Computed values

Crystal  System  Theory  Remark  Result
α-cristobalite SiO₂(101) with a single-silanol density of 4.9 nm⁻²  band of the rock of CH3 bonded to Si (mixed with the antisymmetric Si-C stretch of CH3 bonded to Si; the 2nd highest in wavenumber of 3 such; 2 modes per cell) at the reacting site before the step O-SiMe3* + GaMe3 → O-GaMe2* + SiMe4 (earlier: SiMe3(NMe2) binds at O-H and loses NMe2 as HNMe2), cell area 1.6 nm²  r2SCAN+rVV10  such values missed their lab check in r2SCAN+rVV10  harmonic wavenumber of the lowest mode in the band 758 cm-1; upper end of the band's harmonic frequency range 767 cm-1
NH₂/NH-terminated β-Si₃N₄(10-10) (4.5 NH₂ nm⁻², 4.5 NH nm⁻²)  band of the rock of CH3 bonded to Si (the highest in wavenumber of 3 such; 3 modes per cell) at the reacting site after the step N-H* + SiMe3(NMe2) → N-SiMe3* + HNMe2, cell area 1.3 nm²  r2SCAN+rVV10  such values missed their lab check in r2SCAN+rVV10; the product may have lower forms  harmonic wavenumber of the lowest mode in the band 850 cm-1; upper end of the band's harmonic frequency range 865 cm-1; harmonic wavenumber for polarization perpendicular to the surface 850 cm-1; harmonic IR band position for light polarized parallel to the surface 855 cm-1
hydroxylated monoclinic HfO₂(-111) with terminal and bridging OH densities of 2.3 and 2.3 nm⁻² respectively  band of the antisymmetric C-H stretch of CH3 bonded to Al (2 modes per cell) at the reacting site after the step O-H* + AlMe3 → O-AlMe2* + CH4, cell area 1.3 nm²  r2SCAN+rVV10  such values missed their lab check in r2SCAN+rVV10; the product may have lower forms  harmonic wavenumber of the lowest mode in the band 3066 cm-1; upper end of the band's harmonic frequency range 3074 cm-1
(2×1)-reconstructed Si(100) surface with each dimer atom capped by a single H  band of the C-H stretch of CH bonded to two C (5 modes per cell) at the reacting site after the step Si-H* + SiPh(OMe)3 → Si-SiPh(OMe)2* + MeOH, cell area 1.2 nm²  r2SCAN+rVV10  the product may have lower forms  harmonic wavenumber of the lowest mode in the band 3130 cm-1; upper end of the band's harmonic frequency range 3172 cm-1; harmonic wavenumber for polarization perpendicular to the surface 3170 cm-1; harmonic IR band position for light polarized parallel to the surface 3163 cm-1
Ir(111), with a quarter layer of O in fcc hollows (2×2)  band of the bend of CH bonded to two C and Ru (mixed with the C-C stretch of CH bonded to two C and Ru; the 4th highest in wavenumber of 6 such; 2 modes per cell) at the reacting site after the step RuCp2 → Ru(C5H5)* + C5H5*, 1.0 nm² cell  r2SCAN+rVV10  such values missed their lab check in r2SCAN+rVV10; the product may have lower forms  harmonic wavenumber of the lowest mode in the band 1009 cm-1; upper end of the band's harmonic frequency range 1017 cm-1
hydroxylated α-Al₂O₃(0001) with a bridging OH density of 15.3 nm⁻²  band of the bend of OH bonded to two Al (mixed with the Al-O stretch of O bonded to two Al and Zn; the 3rd highest in wavenumber of 4 such; 4 modes per cell) at the reacting site after the step O-SiMe3* + ZnEt2 → O-ZnEt* + SiMe3Et (earlier: SiMe3(NMe2) binds at O-H and loses NMe2 as HNMe2), cell area 1.4 nm²  r2SCAN+rVV10  such values missed their lab check in r2SCAN+rVV10; the product may have lower forms; less sure, as it couples to atoms that were held  harmonic wavenumber of the lowest mode in the band 797 cm-1; upper end of the band's harmonic frequency range 818 cm-1
bare molybdenum (110) substrate  band of the skeletal bend at C bonded to O and W (mixed with the skeletal bend at W bonded to five C and four Mo; skeletal bend at C bonded to three Mo, O and W; 3 modes per cell) at the reacting site after the step W(CO)6 → W(CO)5* + CO*, cell area 1.1 nm²  r2SCAN+rVV10  such values missed their lab check in r2SCAN+rVV10; the product may have lower forms  harmonic wavenumber of the lowest mode in the band 484 cm-1; upper end of the band's harmonic frequency range 516 cm-1